DFT results

Task: estimate the rev-vdW-DF2 result for CN/W(110) (1.14 nm² of surface per periodic cell).
Answer: work function (6.1 per nm²) 5.17 eV, mean Bader charge per adsorbate (6.1 per nm²) -1.35 e, work function (7.0 per nm²) 5.23 eV and mean Bader charge per adsorbate (7.0 per nm²) -1.33 e

Task: estimate the harmonic transition-state theory on rev-vdW-DF2 result for cyclo[C(CCHO)CCHCHCH]_ads → cyclo[C(CCH)CCHCHCH]_ads + O_ads at the rhodium (211) surface (remark: this method missed its lab check on barriers).
Answer: log10 of the forward rate constant in s⁻¹ (200 °C) -0.4, log10 of the forward rate constant in s⁻¹ (300 °C) 2.0, log10 of the forward rate constant in s⁻¹ (400 °C) 3.7 and log10 of the backward rate constant in s⁻¹ (300 °C, per site at unit coverages) -0.4

Q: What does r2SCAN+rVV10 give for atomic O adsorbed on bare hexagonal La2O3(0001) (at an adsorbate coverage of 0.83 per square nanometre)?
A: The shortest bond from adsorbate O to surface La is 2.62 Å and the shortest bond from adsorbate O to surface O is 1.47 Å.

Q: What does r2SCAN+rVV10 give for MoO2Cl2 adsorbed on a full inhibitor layer of C6H6 (bound by C6H6 → C6H5* + ½ H2; 2.6 per nm²) on bare Mo(110) slab (cell footprint 1.54 nm²) (remark: it binds more strongly between the inhibitors)?
A: The shortest distance from the molecule's Mo to an inhibitor's C is 2.22 Å, the shortest distance from the molecule's O to the surface's Mo is 1.88 Å, the height of the precursor's Mo above the undisturbed layer's top heavy atom is 1.2 Å and the net Bader charge of the adsorbed molecule is -0.85 e.